DFT results

Formula, Symmetry, Case, Theory, Surface energy [J/m²]
ordered In0.25Ga0.75P0.25As0.75 (010), #1, 4.0 Å thick film, r²SCAN+D3(BJ)-ATM, 0.6
SnIn (110), #141, 6.9 Å thick film, r2SCAN meta-GGA, 0.3